- Ge-alloyed polar Pca2₁ Hf0.5Zr0.5O2 with Ge on 9.38% of cation sites, zero stress, single Zr15Hf14Ge3O64 SQS, single domain, axis 1 ∥ long axis, axis 3 ∥ P (fluorite reference): r2SCAN+rVV10 (remark: not checked against measurements; uncertain, as one strain is very soft) piezoelectric coefficient d33 -2.8 pm/V, piezoelectric coefficient d31 -7.7 pm/V, piezoelectric coefficient d32 -1.5 pm/V, piezoelectric coefficient d15 -9.8 pm/V, piezoelectric coefficient d24 13.9 pm/V
- Ti(CH2) adsorbed on Si-terminated TiSi(210) (axes b < c < a): optB88-vdW//rev-vdW-DF2 (remark: the same calculation in rev-vdW-DF2 missed its lab check) formation energy relative to Ti(s), CH4(g) and H2(g) 1.44 eV
- the aqueous cleavage of the Ga-P bond of GaCl2(H2O)-PH2 (a cluster model of GaP) by HF, 3 further explicit waters, etchant at 1 mol/L, a path on which the metal first binds the new group: r2SCAN-D4/SMD//B3LYP-D4 (remark: this method missed its lab check; includes the metal's uptake of water; the metal may hold too few waters) ΔG_RC relative to isolated reactants (T = 25 °C) 1.7 kJ mol⁻¹, ΔG‡(TS1) vs. separated reactants (Ga–F formation + H transfer, 25 °C) 18.7 kJ mol⁻¹, ΔG for forming the first intermediate, with the bond unbroken and a new non-water ligand on the metal, from the separate reactants at 25 °C -5.0 kJ mol⁻¹, G(TS2) − G(separated reactants) for H transfer at 25 °C 25.0 kJ mol⁻¹, Gibbs free energy of the second intermediate (bond intact, new non-water ligand on the metal) relative to the separated reactants at 25 °C -11.1 kJ mol⁻¹, relative Gibbs energy of the post-reaction complex (25 °C, separated reactants as zero) -22.4 kJ mol⁻¹
- H-covered AlN(0001)-2×2 with N adatoms, reaction H* + H* → H2(g) (recombinative desorption) at an adatom and the nearest rest atom (N-H and Al-H), 1.00 nm² supercell: HSE06-D3(BJ)//r2SCAN+rVV10 (remark: its k-points omit Γ, so the gap may be too wide) lowest unoccupied energy level of the product slab with respect to vacuum, without any gaseous by-product -2.48 eV